First-principles data

Task: estimate the GGA-PBE result for a neutral Ge-on-Pt antisite (next to 2 Ge and 4 Si) in Pt2GeSi (space group Pmma) (32-atom cell).
Answer: DOS within ~0.4 eV of EF 0.307 states/eV per atom

Task: estimate the GGA-PBEsol result for Sn substituting for In in LuPdIn (space group P-62m) (11.1% Sn).
Answer: DOS within ~0.4 eV of EF 0.542 states/eV per atom

Task: estimate the LDA result for In3AuNi2 (space group Cmmm) (remark: doubtful: the average over energy may be far from the value at the Fermi level itself, and can even change the other way).
Answer: DOS within ~0.4 eV of EF 0.484 states/eV per atom

Task: estimate the GGA-PBE result for NbLi2O2 (space group P-3m1).
Answer: DOS within ~0.4 eV of EF 0.194 states/eV per atom

Task: estimate the PBE+D3(BJ) result for alpha-TiCl3 (space group R-3).
Answer: DOS within ~0.4 eV of EF 0.618 states/eV per atom, DOS spin polarization near EF 93.52 % and largest atomic spin magnetic moment 0.757 μ_B

Task: estimate the GGA-PBE result for Ni3In2Sb2 (space group Cm).
Answer: DOS within ~0.4 eV of EF 0.475 states/eV per atom

Q: What does LAK give for neutral interstitial H in MoZrN2 (space group P-6m2) (32-atom host supercell)?
A: The DOS within ~0.4 eV of EF is 0.390 states/eV per atom.

Task: estimate the LDA result for PbSiSe3 (space group R3m).
Answer: DOS within ~0.4 eV of EF 0.236 states/eV per atom

Q: What does GGA-PBEsol give for Ni2CoFe (space group Cm)?
A: The DOS within ~0.4 eV of EF is 1.256 states/eV per atom, the DOS spin polarization near EF is -48.45 % and the largest atomic spin magnetic moment is 2.329 μ_B.

Task: estimate the LAK result for the neutral N vacancy (next to 3 Hf and 3 Ti) in Ti2HfN3 (space group P-3m1) (24-atom host supercell).
Answer: DOS within ~0.4 eV of EF 0.404 states/eV per atom

Task: estimate the r²SCAN result for neutral interstitial O in GeSi4C (space group P3m1) (24-atom host supercell).
Answer: DOS within ~0.4 eV of EF 0.072 states/eV per atom

Q: What does GGA-PBEsol give for LiMg2Ag3 (space group P-3m1)?
A: The DOS within ~0.4 eV of EF is 0.319 states/eV per atom.

Task: estimate the revPBE result for BiZn2SbN4 (space group I-4m2).
Answer: DOS within ~0.4 eV of EF 0.205 states/eV per atom

Task: estimate the GGA-PBE result for SnGe3 (space group Fmm2).
Answer: DOS within ~0.4 eV of EF 0.095 states/eV per atom

Q: What does GGA-PBEsol give for an As substitutional on Te (next to 1 Mo and 2 Re) in ReMoS2Te2 (space group Imm2) (site fraction 1/8)?
A: The DOS within ~0.4 eV of EF is 0.375 states/eV per atom.

Task: estimate the GGA-PBE result for the neutral O vacancy (site 1 of 3) in Cr3WO8 (space group Cmmm) (24-atom host supercell).
Answer: DOS within ~0.4 eV of EF 0.296 states/eV per atom, DOS spin polarization near EF 66.45 %, net spin magnetic moment per cell 17.66 μ_B and largest atomic spin magnetic moment 2.895 μ_B

Q: What does LDA give for a neutral O self-interstitial in VTiO4 (space group Cmmm) (24-atom host supercell)?
A: The DOS within ~0.4 eV of EF is 0.253 states/eV per atom, the DOS spin polarization near EF is 54.38 %, the net spin magnetic moment per cell is 2 μ_B and the largest atomic spin magnetic moment is 0.486 μ_B.

Q: What does GGA-PBEsol give for a Cd substitutional on In (site 1 of 2) in GaIn2Sb3 (space group P3m1) (site fraction 1/8)?
A: The DOS within ~0.4 eV of EF is 0.153 states/eV per atom.

Q: What does r²SCAN give for Ni4SiGe3 (space group Pm)?
A: The DOS within ~0.4 eV of EF is 0.300 states/eV per atom.

Q: What does LDA give for Al4CuRu (space group R-3m) (remark: doubtful: the average over energy may be far from the value at the Fermi level itself, and can even change the other way)?
A: The DOS within ~0.4 eV of EF is 0.381 states/eV per atom.

Task: estimate the r²SCAN result for ordered Sr0.5Ca0.5 (space group Pm-3m) (remark: doubtful).
Answer: DOS within ~0.4 eV of EF 1.340 states/eV per atom

Task: estimate the r2SCAN+rVV10 result for a neutral Hg self-interstitial in HgMg2 (space group Pnma) (24-atom host supercell).
Answer: DOS within ~0.4 eV of EF 0.306 states/eV per atom

Task: estimate the r²SCAN result for NbTiO4 (space group Pmma).
Answer: DOS within ~0.4 eV of EF 0.587 states/eV per atom

Q: What does rev-vdW-DF2 give for MoTiTe4 (space group P-6m2)?
A: The DOS within ~0.4 eV of EF is 0.425 states/eV per atom.

Q: What does LDA give for a neutral Mg self-interstitial in AgMg14Sb (space group P-6m2) (32-atom host supercell)?
A: The DOS within ~0.4 eV of EF is 0.346 states/eV per atom.

Q: What does SCAN give for a neutral Sb-on-P antisite in In2PSb (space group R3m) (28-atom cell)?
A: The DOS within ~0.4 eV of EF is 0.034 states/eV per atom.

Q: What does GGA-PBE give for a C substitutional on N (site 2 of 3) in TiZrHfN3 (space group C2) (site fraction 1/15)?
A: The DOS within ~0.4 eV of EF is 0.387 states/eV per atom.

Task: estimate the WC result for TiTa2Ge2Si4 (space group C222).
Answer: DOS within ~0.4 eV of EF 0.287 states/eV per atom

Q: What does GGA-PBEsol give for an O substitutional on N (site 2 of 3) in Nb3TaPN3 (space group Pm) (site fraction 1/12)?
A: The DOS within ~0.4 eV of EF is 0.158 states/eV per atom.

Q: What does rVV10 give for NbMoSe2Te2 (space group P-6m2) (remark: doubtful)?
A: The DOS within ~0.4 eV of EF is 0.502 states/eV per atom.

Task: estimate the PBE+D3(BJ) result for neutral interstitial H in VMoS2Se2 (space group P-6m2) (24-atom host supercell).
Answer: DOS within ~0.4 eV of EF 0.337 states/eV per atom, net spin magnetic moment per cell 0.007 μ_B and largest atomic spin magnetic moment 0.002 μ_B

Q: What does revPBE+D3(BJ) give for neutral interstitial Li in ZnGeAs2 (space group R3m) (28-atom host supercell)?
A: The DOS within ~0.4 eV of EF is 0.164 states/eV per atom.